At the DFT-HSE06 level, KLu2FeO6 in R-3 shows a highest spin magnetic moment among all atomic sites of 2.808 μB.

According to DFT-HSE06, triclinic iron titanium fluoride (FeTiF₆) in P1̄, #2 (remark: not the ground state) has a highest spin magnetic moment among all atomic sites of 3.617 μB.

According to r2SCAN+D3(BJ), monoclinic CuC₄N₂H₄Cl₂ in C2/m, #12 (under an applied pressure of 1.5 GPa) has a highest spin magnetic moment among all atomic sites of 0.608 μB.

According to DFT-HSE06, tetragonal MnSr₂O₂Cl₂ in I4/mmm, #139 (-0.8% uniaxial deformation along [001]) has a highest spin magnetic moment among all atomic sites of 4.301 μB, an energy relative to the unstrained structure of 0.254 meV/atom and an axial stress under uniaxial loading (tensile positive) of -0.524 GPa.

According to DFT-PBEsol, monoclinic gadolinium disilicate in C2/m, #12 (under an applied pressure of 20 GPa) has a highest spin magnetic moment among all atomic sites of 6.828 μB.

According to DFT-HSE06, monoclinic CuSiS₃ in C2/m, #12 has a highest spin magnetic moment among all atomic sites of 0.465 μB.

According to r2SCAN+rVV10, monoclinic sodium gold cobalt oxide (Na₂AuCoO₄) in Cm, #8 ((100) plane strained biaxially by +1.5%, remaining dimensions unchanged) has a highest spin magnetic moment among all atomic sites of 1.624 μB, an energy relative to the unstrained structure of 2.222 meV/atom and a ⟨σ∥⟩ (tension positive) of 1.700 GPa.

According to PBEsol+U, orthorhombic NdTeF in Cmme, #67 has a highest spin magnetic moment among all atomic sites of 2.937 μB.

According to DFT (LDA), YFeB2O6 in R-3 (remark: not the ground state) has a highest spin magnetic moment among all atomic sites of 4.195 μB.

At the TASK level, trigonal InGeCrF₆ in P3, #143 (+1.5% uniaxial deformation along [112̄0]) shows a highest spin magnetic moment among all atomic sites of 3.061 μB.

At the B3LYP level, GdSeF in P4/nmm (on the lattice of GdSF) shows a highest spin magnetic moment among all atomic sites of 6.856 μB.

According to PBEsol+SOC, orthorhombic Ni-Ag compound Ni₅Ag₃ in Cmmm, #65 (at the lattice parameters of Pd₅Ag₃) has a highest spin magnetic moment among all atomic sites of 0.650 μB and a largest single-atom μ_orb (magnitude) of 0.105 μB.

At the DFT-r2SCAN level, SrCu3O4 in Cmmm (-1.5% uniaxial strain along [010]) shows a highest spin magnetic moment among all atomic sites of 0.571 μB, an energy relative to the unstrained structure of 2.698 meV/atom and an axial stress under uniaxial loading (tensile positive) of -4.329 GPa.

According to DFT-HSE06, NbCo3S4 in P-43m (remark: not the ground state) has a highest spin magnetic moment among all atomic sites of 2.054 μB.

According to PBEsol+SOC, HfVSi2O7 in C2 (at 1.5 GPa) has a highest spin magnetic moment among all atomic sites of 2.579 μB and a largest single-atom μ_orb (magnitude) of 0.049 μB.

At the DFT-PBEsol level, SrErIr4 in F-43m shows a highest spin magnetic moment among all atomic sites of 2.614 μB.

At the PBEsol+SOC level, tetragonal rubidium vanadium fluoride (Rb₂VF₄) in I4/mmm, #139 shows a highest spin magnetic moment among all atomic sites of 2.625 μB and a largest single-atom μ_orb (magnitude) of 0.041 μB.

According to r2SCAN+rVV10, MnS2 in R-3m (+3.6% biaxial strain in the (0001) plane) has a highest spin magnetic moment among all atomic sites of 3.251 μB, an energy relative to the unstrained structure of 23.00 meV/atom and a ⟨σ∥⟩ (tension positive) of 4.761 GPa. As measured, unstrained MnS2 (pyrite, Pa-3) has an ordered moment of 5 μB (for Mn).

According to DFT-PBEsol, tetragonal MoCs₂OBr₅ in I4mm, #107 (biaxially strained by +3% in the (001) plane) has a highest spin magnetic moment among all atomic sites of 0.438 μB, an energy relative to the unstrained structure of 2.410 meV/atom and a ⟨σ∥⟩ (tension positive) of 0.360 GPa.

According to DFT (LDA), orthorhombic manganous oxide in Cmc2₁, #36 has a highest spin magnetic moment among all atomic sites of 3.876 μB. When MnO (Fm-3m) is measured, the ordered moment is 5 μB (for Mn, neutron diffraction).

According to HISS, monoclinic Mn₄CdSe₄Te in Cm, #8 (remark: not the ground state) has a highest spin magnetic moment among all atomic sites of 4.605 μB.

According to DFT-r2SCAN, rhombohedral copper zinc tin oxide (CuZnSn₂O₆) in R3, #146 has a highest spin magnetic moment among all atomic sites of 0.691 μB.

At the optPBE-vdW level, monoclinic Mn₃MgSeTe₃ in C2, #5 shows a highest spin magnetic moment among all atomic sites of 4.183 μB.

According to r2SCAN+D3(BJ)-ATM, rhombohedral francium osmium fluoride (FrOsF₆) in R3̄m, #166 (biaxially strained by +2% in the (101̄0) plane) has a highest spin magnetic moment among all atomic sites of 1.675 μB, an energy relative to the unstrained structure of 1.457 meV/atom and a ⟨σ∥⟩ (tension positive) of 0.574 GPa.

According to sX-LDA, α-oxygen in C2/m, #12 (under an applied pressure of 3 GPa) has a highest spin magnetic moment among all atomic sites of 0.887 μB.

At the DFT-r2SCAN level, rhombohedral calcium manganese fluoride (CaMnF₆) in R3̄m, #166 (at the lattice parameters of SrMnF₆) shows a highest spin magnetic moment among all atomic sites of 2.581 μB.

According to mTASK, orthorhombic magnesium vanadium oxide (MgVO₃) in Cmcm, #63 (biaxially strained by +0.8% in the (100) plane) has a highest spin magnetic moment among all atomic sites of 1.146 μB.

At the HISS level, orthorhombic calcium vanadium oxide (Ca₂VO₃) in Immm, #71 (+1.6% uniaxial deformation along [010]) shows a highest spin magnetic moment among all atomic sites of 2.461 μB, an energy relative to the unstrained structure of 2.428 meV/atom and an axial stress under uniaxial loading (tensile positive) of 3.847 GPa.

At the AM05+U level, trigonal silver copper fluoride (AgCuF₆) in P312, #149 (remark: doubtful: the cell isn't fully relaxed) shows a highest spin magnetic moment among all atomic sites of 0.914 μB.

According to HSE12s, rhombohedral manganese tungsten fluoride (MnWF₆) in R3̄, #148 has a highest spin magnetic moment among all atomic sites of 4.508 μB.

At the mBJ level, cubic TaCrSrBaO₆ in F4̄3m, #216 (remark: not the ground state) shows a highest spin magnetic moment among all atomic sites of 2.698 μB.

At the RS-DDH level, Fr2Mn2BrCl5 in Amm2 (+1.6% uniaxial strain along [100]) (remark: not the ground state) shows a highest spin magnetic moment among all atomic sites of 4.584 μB.